Calculated properties

r²SCAN predicts that α-Cu2As2O7 has a copper electric field gradient (Vzz) of -16.6 ×10²¹ V/m², an EFG asymmetry parameter η at the Cu site of 0.43, a magnitude of the Cu quadrupole coupling constant of 88.2 MHz, a highest zero-field quadrupole resonance frequency of the Cu nuclei of 45.4 MHz, an arsenic electric field gradient (Vzz) of 11.9 ×10²¹ V/m² and an EFG asymmetry parameter η at the As site of 0.38.
r²SCAN predicts that Ba3Ag (space group #71) has a first-neighbor distance r(Ba–Ag) of 3.37 angstrom.